crystal & system & functional & remark & radial force constant of the shortest F–Si pair [eV/Å²] & bond-stretching force constant between fluorine and each of its 2nd to 3rd closest silicon atoms [eV/Å²] & bond-stretching force constant k between F and its 4th closest Si atom [eV/Å²] \\
\hline
4H-SiC & F$_{\mathrm{C}}$, polytype 4H, h site of the C sublattice, defect charge +3 & HSE06 hybrid DFT & rough, as a distortion around the defect is nearly unstable & -1.2 & -3.0 & -2.4 \\